DFT results

We ran RPBE on Mn diffusing along the Σ7 (321) grain boundary with symmetric tilt about [-111] in face-centred cubic Cu (remark: the same calculation in r2SCAN missed its lab check) and found that its migration energy of the Mn–vacancy pair on Cu sites along [-111] is 0.91 eV, its migration energy of the Mn–vacancy pair on Cu sites along [1-45] is 0.91 eV, its Mn interstitial/interstitialcy migration energy, [-111] direction is 1.00 eV and its Mn interstitial/interstitialcy migration energy, [1-45] direction is 1.00 eV.
We ran RPBE on Mn diffusion along the coincidence interface between Cu (111) and the O-terminated (0001) face of α-Al2O3 (13:4 supercell match, relative rotation 13.9°, with the strain (-4.2% and -4.2%) applied to Al2O3) (remark: the same calculation in r2SCAN missed its lab check; an idealized interface; metastable, as the host can rebuild around the defect) and found that its migration energy of the Mn–vacancy pair on Cu sites along [-101] is 1.27 eV and its migration energy of the Mn–vacancy pair on Cu sites along [1-21] is 1.27 eV.